Relaxed structures from a DFT study of a Ge vacancy near the interface of pseudomorphic Ge on Si(001)

They can include metastable forms and reference structures, such as a clean host or a free molecule. Learned potentials proposed many of the starting structures, and made any amorphous part.

A periodic cell (Ge119Si120, charge -4), relaxed in r2SCAN:
239
Lattice="12.174 0 0 0 12.174 0 0 0 33.8162" pbc="T T T"
Ge 7.911 0.612 0.721
Ge 11.563 1.828 0.721
Ge 3.043 3.046 0.724
Ge 6.695 4.264 0.721
Ge 10.345 5.479 0.725
Ge 1.824 6.696 0.721
Ge 5.478 7.914 0.722
Ge 9.129 9.132 0.72
Ge 0.609 10.348 0.722
Ge 4.259 11.568 0.72
Ge -0.001 0.001 2.187
Ge 3.652 1.219 2.19
Ge 7.302 2.437 2.19
Ge 10.955 3.652 2.192
Ge 2.432 4.872 2.192
Ge 6.086 6.089 2.191
Ge 9.736 7.306 2.191
Ge 1.216 8.521 2.189
Ge 4.866 9.74 2.187
Ge 8.52 10.959 2.186
Ge 1.825 0.614 3.647
Ge 3.042 9.128 3.648
Ge 6.693 10.351 3.645
Ge 10.347 11.566 3.644
Ge 5.478 1.829 3.651
Ge 9.128 3.044 3.65
Ge 0.606 4.262 3.653
Ge 4.26 5.481 3.651
Ge 7.911 6.699 3.653
Ge 11.563 7.914 3.65
Ge 6.085 0 5.111
Ge 9.739 1.214 5.109
Ge 1.218 2.436 5.116
Ge 4.865 3.653 5.114
Ge 8.522 4.87 5.113
Ge 0 6.09 5.115
Ge 3.651 7.305 5.116
Ge 7.3 8.528 5.111
Ge 10.956 9.744 5.109
Ge 2.433 10.957 5.102
Ge 7.914 0.607 6.573
Ge 11.562 1.829 6.575
Ge 3.041 3.049 6.58
Ge 6.695 4.262 6.574
Ge 10.347 5.479 6.577
Ge 1.826 6.693 6.579
Ge 5.481 7.912 6.578
Ge 9.128 9.135 6.572
Ge 0.608 10.359 6.566
Ge 4.259 11.557 6.567
Ge 0.014 0.01 8.041
Ge 3.654 1.206 8.025
Ge 7.301 2.431 8.033
Ge 10.968 3.657 8.042
Ge 6.077 6.08 8.042
Ge 9.741 7.311 8.034
Ge 1.213 8.535 8.022
Ge 4.854 9.731 8.042
Ge 8.521 10.957 8.044
Ge 2.433 4.872 8.051
Ge 1.834 0.64 9.51
Ge 5.471 1.832 9.489
Ge 9.129 3.052 9.491
Ge 0.606 4.268 9.523
Ge 4.264 5.474 9.52
Ge 7.915 6.69 9.495
Ge 11.573 7.908 9.489
Ge 3.033 9.102 9.507
Ge 6.687 10.34 9.501
Ge 10.355 11.575 9.499
Ge 10.956 9.735 10.949
Ge 2.434 10.957 10.941
Ge 6.085 0.005 10.951
Ge 9.777 1.244 10.96
Ge 1.355 2.491 10.997
Ge 4.774 3.6 10.976
Ge 8.525 4.869 10.97
Ge 0.099 6.143 10.98
Ge 3.513 7.249 10.993
Ge 7.264 8.497 10.963
Ge 7.931 0.629 12.402
Ge 11.646 1.866 12.392
Ge 6.648 4.255 12.379
Ge 10.4 5.486 12.384
Ge 5.395 7.873 12.39
Ge 9.112 9.112 12.402
Ge 0.62 10.312 12.419
Ge 4.247 11.6 12.42
Ge 2.958 3.453 12.627
Ge 1.92 6.285 12.632
Ge 0.044 0.012 13.845
Ge 3.658 1.356 13.77
Ge 1.211 8.382 13.768
Ge 4.826 9.725 13.846
Ge 7.375 2.48 13.857
Ge 11.218 3.744 13.867
Ge 5.826 5.991 13.863
Ge 9.668 7.261 13.859
Ge 8.521 10.957 13.851
Ge 1.079 4.461 15.22
Ge 3.779 5.279 15.207
Ge 1.889 0.651 15.293
Ge 5.497 1.851 15.296
Ge 9.283 3.098 15.271
Ge 7.76 6.64 15.27
Ge 11.546 7.889 15.297
Ge 2.98 9.088 15.292
Ge 6.673 10.34 15.292
Ge 10.371 11.572 15.292
Ge 6.09 0.01 16.747
Ge 9.767 1.238 16.747
Ge 1.254 2.508 16.725
Ge 4.836 3.683 16.748
Ge 8.521 4.869 16.744
Ge 3.611 7.228 16.722
Ge 7.275 8.499 16.747
Ge 10.952 9.729 16.748
Ge 2.435 10.956 16.74
Ge 0.026 6.06 16.755
Si 7.923 0.617 18.145
Si 11.602 1.853 18.134
Si 6.688 4.252 18.142
Si 10.351 5.487 18.147
Si 5.439 7.884 18.131
Si 9.119 9.121 18.146
Si 3.061 3.015 18.189
Si 1.808 6.724 18.189
Si 0.608 10.354 18.154
Si 4.261 11.559 18.154
Si 0.006 0.015 19.5
Si 3.657 1.197 19.535
Si 7.3 2.433 19.508
Si 10.954 3.657 19.505
Si 2.434 4.869 19.51
Si 6.088 6.081 19.503
Si 9.741 7.306 19.51
Si 1.211 8.541 19.535
Si 4.863 9.722 19.499
Si 8.521 10.956 19.5
Si 1.825 0.601 20.886
Si 5.484 1.817 20.884
Si 9.131 3.04 20.869
Si 0.608 4.265 20.873
Si 4.262 5.473 20.873
Si 7.911 6.699 20.87
Si 11.559 7.921 20.884
Si 3.045 9.137 20.885
Si 6.692 10.343 20.864
Si 10.35 11.569 20.864
Si 9.739 1.215 22.235
Si 1.214 2.436 22.237
Si 4.871 3.65 22.238
Si 8.521 4.869 22.23
Si 12.172 6.088 22.239
Si 3.655 7.303 22.236
Si 7.303 8.523 22.235
Si 10.951 9.746 22.239
Si 6.091 12.165 22.238
Si 2.435 10.956 22.253
Si 7.915 0.604 23.599
Si 11.565 1.823 23.598
Si 3.042 3.044 23.598
Si 6.697 4.26 23.596
Si 10.345 5.479 23.596
Si 1.827 6.695 23.598
Si 5.478 7.916 23.599
Si 9.128 9.134 23.599
Si 0.606 10.345 23.604
Si 4.263 11.568 23.605
Si 0 -0.001 24.964
Si 3.653 1.22 24.963
Si 7.304 2.433 24.96
Si 10.954 3.651 24.958
Si 2.434 4.869 24.961
Si 6.088 6.088 24.959
Si 9.738 7.305 24.96
Si 1.215 8.519 24.963
Si 4.868 9.739 24.964
Si 8.521 10.956 24.965
Si 1.827 0.609 26.326
Si 5.479 1.829 26.326
Si 9.13 3.043 26.324
Si 0.607 4.261 26.322
Si 4.262 5.479 26.323
Si 7.913 6.697 26.324
Si 11.564 7.911 26.326
Si 3.042 9.131 26.326
Si 6.695 10.349 26.327
Si 10.348 11.564 26.327
Si 6.086 0.001 27.687
Si 9.738 1.217 27.687
Si 1.216 2.435 27.686
Si 4.87 3.654 27.687
Si 8.521 4.869 27.684
Si 12.172 6.085 27.687
Si 3.652 7.304 27.686
Si 7.304 8.522 27.687
Si 10.956 9.738 27.687
Si 2.434 10.956 27.689
Si 7.912 0.609 29.048
Si 11.565 1.827 29.047
Si 3.042 3.045 29.048
Si 6.696 4.263 29.047
Si 10.346 5.478 29.047
Si 1.825 6.696 29.047
Si 5.478 7.914 29.048
Si 9.13 9.131 29.048
Si 0.608 10.348 29.05
Si 4.26 11.566 29.049
Si 12.172 0.001 30.412
Si 3.65 1.219 30.411
Si 7.303 2.436 30.412
Si 10.955 3.652 30.412
Si 2.433 4.87 30.412
Si 6.086 6.088 30.412
Si 9.738 7.304 30.412
Si 1.216 8.521 30.411
Si 4.869 9.739 30.412
Si 8.52 10.957 30.412
Si 1.824 0.611 31.775
Si 5.476 1.828 31.776
Si 9.129 3.045 31.776
Si 0.607 4.262 31.776
Si 4.26 5.48 31.775
Si 7.912 6.697 31.776
Si 11.564 7.914 31.776
Si 3.043 9.131 31.776
Si 6.695 10.349 31.776
Si 10.346 11.567 31.777
Si 6.085 0.002 33.131
Si 9.737 1.218 33.131
Si 1.216 2.436 33.133
Si 4.868 3.654 33.132
Si 8.521 4.87 33.132
Si 12.171 6.087 33.133
Si 3.651 7.305 33.132
Si 7.303 8.522 33.131
Si 10.956 9.74 33.131
Si 2.433 10.957 33.13

A periodic cell (Ge119Si120, charge -3, net moment 1 μB), relaxed in r2SCAN:
239
Lattice="12.174 0 0 0 12.174 0 0 0 33.8162" pbc="T T T"
Ge 7.911 0.611 0.718
Ge 11.565 1.826 0.719
Ge 3.043 3.045 0.724
Ge 6.694 4.263 0.72
Ge 10.346 5.479 0.722
Ge 1.823 6.696 0.722
Ge 5.476 7.915 0.72
Ge 9.129 9.131 0.718
Ge 0.608 10.349 0.721
Ge 4.259 11.566 0.72
Ge 12.172 0 2.187
Ge 3.652 1.218 2.189
Ge 7.301 2.436 2.186
Ge 10.957 3.651 2.187
Ge 2.432 4.871 2.191
Ge 6.084 6.089 2.187
Ge 9.737 7.306 2.187
Ge 1.215 8.523 2.189
Ge 4.868 9.74 2.188
Ge 8.52 10.958 2.182
Ge 1.824 0.612 3.646
Ge 5.479 1.827 3.649
Ge 9.13 3.041 3.642
Ge 4.26 5.48 3.649
Ge 7.91 6.7 3.644
Ge 11.562 7.915 3.648
Ge 3.042 9.13 3.647
Ge 6.696 10.352 3.643
Ge 10.343 11.563 3.642
Ge 0.606 4.262 3.65
Ge 6.087 -0.001 5.111
Ge 9.731 1.211 5.105
Ge 1.215 2.435 5.111
Ge 4.865 3.651 5.111
Ge 8.521 4.87 5.098
Ge 0 6.091 5.111
Ge 3.652 7.306 5.111
Ge 7.308 8.529 5.106
Ge 10.953 9.743 5.109
Ge 2.433 10.957 5.105
Ge 7.91 0.607 6.578
Ge 11.556 1.822 6.563
Ge 3.039 3.048 6.575
Ge 6.701 4.259 6.561
Ge 10.34 5.482 6.563
Ge 1.828 6.694 6.574
Ge 5.485 7.918 6.565
Ge 9.131 9.134 6.577
Ge 0.606 10.355 6.566
Ge 4.26 11.56 6.567
Ge 0.002 0.006 8.035
Ge 3.649 1.21 8.027
Ge 7.292 2.436 8.037
Ge 10.944 3.65 8.016
Ge 2.433 4.871 8.044
Ge 6.099 6.088 8.016
Ge 9.748 7.305 8.038
Ge 1.217 8.532 8.025
Ge 4.865 9.735 8.036
Ge 8.521 10.957 8.049
Ge 1.827 0.622 9.5
Ge 5.457 1.845 9.496
Ge 9.124 3.047 9.492
Ge 0.584 4.249 9.482
Ge 4.284 5.491 9.481
Ge 7.918 6.694 9.494
Ge 11.585 7.894 9.496
Ge 3.04 9.119 9.498
Ge 6.684 10.351 9.506
Ge 10.357 11.563 9.505
Ge 6.074 0.021 10.957
Ge 9.762 1.23 10.96
Ge 1.295 2.473 10.966
Ge 4.792 3.651 10.968
Ge 8.523 4.869 10.966
Ge 0.077 6.09 10.97
Ge 3.571 7.267 10.963
Ge 7.278 8.51 10.963
Ge 10.967 9.719 10.955
Ge 2.434 10.957 10.953
Ge 7.919 0.632 12.407
Ge 11.624 1.827 12.396
Ge 6.65 4.29 12.392
Ge 10.394 5.45 12.395
Ge 5.417 7.912 12.396
Ge 9.124 9.108 12.407
Ge 0.647 10.239 12.424
Ge 4.221 11.674 12.425
Ge 2.902 3.486 12.525
Ge 1.97 6.252 12.526
Ge 3.611 1.434 13.813
Ge 1.258 8.304 13.812
Ge 4.821 9.777 13.845
Ge 0.048 12.135 13.845
Ge 7.345 2.486 13.858
Ge 11.18 3.699 13.891
Ge 5.865 6.038 13.889
Ge 9.697 7.254 13.859
Ge 8.521 10.957 13.851
Ge 1.051 4.408 15.202
Ge 3.815 5.333 15.198
Ge 1.856 0.655 15.307
Ge 5.479 1.887 15.308
Ge 9.244 3.083 15.274
Ge 7.799 6.656 15.274
Ge 11.564 7.853 15.309
Ge 3.012 9.084 15.307
Ge 6.674 10.353 15.296
Ge 10.37 11.56 15.296
Ge 6.077 0.024 16.745
Ge 9.758 1.229 16.75
Ge 1.222 2.503 16.749
Ge 3.646 7.236 16.749
Ge 7.285 8.509 16.75
Ge 10.966 9.716 16.745
Ge 2.434 10.957 16.738
Ge 4.832 3.722 16.755
Ge 8.521 4.869 16.752
Ge 0.034 6.018 16.758
Si 7.915 0.617 18.146
Si 9.128 9.122 18.146
Si 11.584 1.842 18.153
Si 3.054 3.024 18.181
Si 6.687 4.259 18.152
Si 10.354 5.48 18.154
Si 1.815 6.715 18.182
Si 5.459 7.896 18.153
Si 0.61 10.353 18.155
Si 4.259 11.561 18.156
Si 0.001 0.008 19.509
Si 3.655 1.205 19.529
Si 7.3 2.436 19.512
Si 10.949 3.653 19.517
Si 2.435 4.869 19.515
Si 6.095 6.085 19.517
Si 9.742 7.303 19.513
Si 1.215 8.534 19.529
Si 4.869 9.731 19.509
Si 8.522 10.956 19.5
Si 1.825 0.603 20.884
Si 5.482 1.818 20.884
Si 9.126 3.04 20.879
Si 0.607 4.264 20.877
Si 4.263 5.475 20.877
Si 7.917 6.699 20.88
Si 11.562 7.921 20.883
Si 3.045 9.136 20.883
Si 6.697 10.347 20.871
Si 10.346 11.566 20.871
Si 9.738 1.214 22.24
Si 1.215 2.435 22.239
Si 4.871 3.65 22.24
Si 8.522 4.869 22.239
Si 12.172 6.089 22.24
Si 3.655 7.304 22.238
Si 7.305 8.524 22.24
Si 10.95 9.743 22.242
Si 2.435 10.956 22.249
Si 6.093 12.169 22.242
Si 7.915 0.606 23.605
Si 11.565 1.823 23.601
Si 3.043 3.044 23.6
Si 6.696 4.261 23.601
Si 10.347 5.479 23.601
Si 1.827 6.696 23.599
Si 5.478 7.917 23.601
Si 9.128 9.133 23.604
Si 0.606 10.346 23.604
Si 4.263 11.568 23.604
Si 0 -0.001 24.966
Si 3.653 1.219 24.964
Si 7.305 2.435 24.965
Si 10.955 3.651 24.962
Si 2.434 4.87 24.962
Si 6.087 6.088 24.962
Si 9.738 7.305 24.964
Si 1.215 8.52 24.964
Si 4.868 9.74 24.966
Si 8.521 10.957 24.968
Si 1.827 0.609 26.326
Si 5.478 1.828 26.327
Si 9.131 3.044 26.327
Si 0.608 4.261 26.324
Si 4.261 5.479 26.324
Si 7.912 6.696 26.327
Si 11.564 7.912 26.327
Si 3.042 9.131 26.326
Si 6.694 10.349 26.329
Si 10.348 11.565 26.329
Si 6.086 0.001 27.689
Si 9.739 1.218 27.689
Si 1.217 2.435 27.687
Si 4.869 3.654 27.688
Si 8.521 4.87 27.687
Si 12.173 6.086 27.688
Si 3.651 7.305 27.687
Si 7.303 8.522 27.689
Si 10.956 9.739 27.689
Si 2.434 10.957 27.689
Si 7.912 0.61 29.05
Si 11.565 1.827 29.049
Si 3.043 3.045 29.049
Si 6.695 4.262 29.049
Si 10.347 5.479 29.049
Si 1.825 6.696 29.048
Si 5.477 7.913 29.049
Si 9.13 9.131 29.049
Si 4.26 11.566 29.05
Si 0.608 10.349 29.05
Si 12.173 0.001 30.412
Si 3.651 1.219 30.411
Si 7.303 2.436 30.412
Si 10.956 3.653 30.412
Si 2.433 4.87 30.412
Si 6.085 6.087 30.412
Si 9.738 7.305 30.412
Si 1.216 8.522 30.412
Si 4.868 9.739 30.412
Si 8.52 10.957 30.412
Si 1.825 0.61 31.775
Si 5.476 1.828 31.775
Si 9.129 3.045 31.775
Si 0.607 4.262 31.776
Si 4.259 5.479 31.776
Si 7.912 6.696 31.775
Si 11.564 7.914 31.775
Si 3.042 9.131 31.775
Si 6.694 10.349 31.775
Si 10.347 11.567 31.775
Si 6.085 0.001 33.13
Si 9.738 1.219 33.13
Si 1.218 2.436 33.133
Si 4.868 3.653 33.132
Si 8.521 4.87 33.132
Si 12.172 6.087 33.132
Si 3.65 7.305 33.132
Si 7.302 8.521 33.13
Si 10.956 9.74 33.131
Si 2.433 10.957 33.131

A periodic cell (Ge119Si120, charge -2), relaxed in r2SCAN:
239
Lattice="12.174 0 0 0 12.174 0 0 0 33.8162" pbc="T T T"
Ge 7.912 0.61 0.721
Ge 11.563 1.827 0.721
Ge 3.044 3.045 0.723
Ge 6.694 4.263 0.723
Ge 10.347 5.477 0.723
Ge 1.823 6.695 0.723
Ge 5.479 7.913 0.721
Ge 9.129 9.131 0.721
Ge 0.61 10.347 0.721
Ge 4.258 11.567 0.721
Ge 0 0 2.185
Ge 3.652 1.219 2.189
Ge 7.303 2.435 2.187
Ge 10.955 3.651 2.191
Ge 2.433 4.87 2.19
Ge 6.086 6.089 2.19
Ge 9.738 7.305 2.187
Ge 1.216 8.521 2.189
Ge 4.867 9.74 2.185
Ge 8.521 10.957 2.185
Ge 1.823 0.613 3.646
Ge 5.479 1.827 3.649
Ge 9.128 3.043 3.649
Ge 0.608 4.26 3.65
Ge 4.259 5.48 3.65
Ge 7.913 6.697 3.649
Ge 11.562 7.913 3.649
Ge 3.044 9.127 3.646
Ge 6.693 10.35 3.643
Ge 10.348 11.564 3.643
Ge 9.738 1.213 5.108
Ge 1.216 2.435 5.115
Ge 4.867 3.652 5.111
Ge 8.52 4.87 5.111
Ge 0 6.088 5.111
Ge 3.652 7.304 5.115
Ge 7.303 8.527 5.108
Ge 10.956 9.742 5.109
Ge 2.434 10.957 5.1
Ge 6.086 12.172 5.109
Ge 7.914 0.605 6.571
Ge 11.558 1.829 6.574
Ge 3.042 3.047 6.575
Ge 6.694 4.261 6.572
Ge 10.346 5.479 6.572
Ge 1.825 6.692 6.575
Ge 5.483 7.911 6.574
Ge 9.127 9.135 6.571
Ge 0.609 10.359 6.563
Ge 4.259 11.555 6.563
Ge 0.011 0.009 8.037
Ge 3.654 1.205 8.019
Ge 7.3 2.43 8.03
Ge 10.962 3.658 8.039
Ge 2.433 4.87 8.045
Ge 6.079 6.081 8.04
Ge 9.74 7.309 8.031
Ge 1.214 8.535 8.019
Ge 4.856 9.73 8.038
Ge 8.521 10.957 8.045
Ge 1.835 0.634 9.501
Ge 5.469 1.829 9.485
Ge 9.124 3.052 9.493
Ge 0.603 4.265 9.514
Ge 4.263 5.474 9.515
Ge 7.916 6.689 9.495
Ge 11.572 7.91 9.485
Ge 3.033 9.105 9.502
Ge 6.685 10.339 9.5
Ge 10.356 11.574 9.501
Ge 6.086 0.007 10.949
Ge 10.956 9.732 10.95
Ge 2.434 10.957 10.939
Ge 9.777 1.244 10.96
Ge 1.352 2.487 10.984
Ge 4.771 3.6 10.969
Ge 8.52 4.87 10.974
Ge 0.093 6.139 10.968
Ge 3.515 7.251 10.985
Ge 7.263 8.497 10.96
Ge 7.933 0.629 12.401
Ge 11.652 1.859 12.389
Ge 6.638 4.254 12.383
Ge 10.401 5.484 12.385
Ge 5.389 7.88 12.39
Ge 9.109 9.112 12.401
Ge 0.624 10.305 12.418
Ge 4.245 11.608 12.417
Ge 2.946 3.454 12.613
Ge 1.917 6.284 12.612
Ge 0.047 0.006 13.846
Ge 3.659 1.365 13.772
Ge 1.213 8.373 13.771
Ge 4.82 9.733 13.845
Ge 7.383 2.483 13.856
Ge 11.236 3.746 13.861
Ge 5.81 5.994 13.862
Ge 9.657 7.258 13.856
Ge 8.522 10.957 13.851
Ge 1.1 4.454 15.227
Ge 3.774 5.289 15.232
Ge 1.89 0.65 15.293
Ge 5.505 1.85 15.295
Ge 9.294 3.104 15.276
Ge 7.75 6.636 15.277
Ge 11.537 7.888 15.293
Ge 2.977 9.091 15.295
Ge 6.67 10.341 15.29
Ge 10.372 11.573 15.292
Ge 6.092 0.009 16.75
Ge 9.769 1.238 16.748
Ge 1.26 2.502 16.73
Ge 4.832 3.673 16.749
Ge 8.522 4.87 16.747
Ge 0.035 6.064 16.748
Ge 3.611 7.239 16.733
Ge 7.272 8.503 16.747
Ge 10.953 9.73 16.748
Ge 2.433 10.959 16.742
Si 7.926 0.618 18.145
Si 11.6 1.856 18.139
Si 6.683 4.258 18.142
Si 10.359 5.482 18.144
Si 5.444 7.886 18.141
Si 9.118 9.122 18.143
Si 3.062 3.011 18.197
Si 1.806 6.729 18.195
Si 0.607 10.357 18.156
Si 4.261 11.559 18.155
Si 0.006 0.017 19.503
Si 3.66 1.194 19.543
Si 7.296 2.434 19.506
Si 10.955 3.658 19.51
Si 2.433 4.87 19.515
Si 6.089 6.082 19.51
Si 9.744 7.306 19.506
Si 1.211 8.546 19.542
Si 4.861 9.725 19.504
Si 8.522 10.957 19.502
Si 1.824 0.6 20.889
Si 5.485 1.817 20.888
Si 9.126 3.044 20.869
Si 0.608 4.264 20.878
Si 4.26 5.476 20.876
Si 7.916 6.697 20.87
Si 11.558 7.923 20.885
Si 3.045 9.14 20.89
Si 6.692 10.345 20.864
Si 10.351 11.57 20.865
Si 9.736 1.217 22.233
Si 1.215 2.436 22.239
Si 4.87 3.651 22.24
Si 8.521 4.87 22.234
Si 12.17 6.09 22.239
Si 3.655 7.304 22.239
Si 7.305 8.524 22.233
Si 10.952 9.749 22.241
Si 6.092 12.165 22.242
Si 2.433 10.958 22.255
Si 7.916 0.605 23.602
Si 11.562 1.825 23.598
Si 3.043 3.044 23.601
Si 6.696 4.262 23.599
Si 10.346 5.479 23.6
Si 1.825 6.697 23.6
Si 5.48 7.915 23.599
Si 9.127 9.135 23.6
Si 0.605 10.347 23.608
Si 4.263 11.568 23.607
Si 12.171 0.001 24.965
Si 3.653 1.22 24.966
Si 7.304 2.434 24.961
Si 10.955 3.652 24.962
Si 2.433 4.87 24.962
Si 6.088 6.088 24.962
Si 9.737 7.306 24.961
Si 1.216 8.52 24.966
Si 4.87 9.739 24.965
Si 8.522 10.957 24.968
Si 1.825 0.61 26.326
Si 5.479 1.829 26.326
Si 9.129 3.043 26.324
Si 0.608 4.26 26.324
Si 4.26 5.48 26.323
Si 7.913 6.697 26.325
Si 11.563 7.912 26.325
Si 3.043 9.13 26.326
Si 6.694 10.349 26.328
Si 10.348 11.565 26.329
Si 6.086 0.002 27.689
Si 9.738 1.218 27.689
Si 1.216 2.436 27.688
Si 4.869 3.655 27.687
Si 8.521 4.87 27.687
Si 12.172 6.086 27.687
Si 3.652 7.304 27.688
Si 7.304 8.522 27.689
Si 10.957 9.738 27.689
Si 2.434 10.957 27.687
Si 11.564 1.827 29.05
Si 3.043 3.045 29.049
Si 6.695 4.263 29.049
Si 10.347 5.478 29.05
Si 1.825 6.696 29.048
Si 5.478 7.913 29.05
Si 4.259 11.567 29.05
Si 7.912 0.609 29.051
Si 9.13 9.131 29.05
Si 0.609 10.347 29.05
Si -0.001 0 30.411
Si 3.651 1.219 30.412
Si 7.303 2.436 30.411
Si 10.956 3.652 30.413
Si 2.434 4.87 30.411
Si 6.087 6.088 30.413
Si 9.739 7.304 30.411
Si 1.217 8.521 30.412
Si 4.869 9.74 30.411
Si 8.521 10.957 30.413
Si 1.824 0.61 31.775
Si 5.477 1.827 31.775
Si 9.128 3.045 31.774
Si 0.608 4.261 31.775
Si 4.259 5.479 31.775
Si 7.914 6.696 31.775
Si 11.564 7.913 31.775
Si 3.043 9.13 31.775
Si 6.694 10.349 31.774
Si 10.348 11.566 31.775
Si 6.085 0.001 33.132
Si 9.738 1.218 33.131
Si 1.217 2.436 33.134
Si 4.869 3.654 33.132
Si 8.521 4.87 33.134
Si 12.172 6.086 33.132
Si 3.651 7.304 33.134
Si 7.304 8.522 33.131
Si 10.956 9.739 33.133
Si 2.434 10.957 33.13
